First-principles data

Task: estimate the WC result for Cu2Al (space group I4/mmm) (on the lattice of Ni2Al).
Answer: electronic DOS in a window of about ±0.2 eV centered on the Fermi energy 0.230 states/eV per atom and mean carrier speed at the Fermi energy 11.22 10⁵ m/s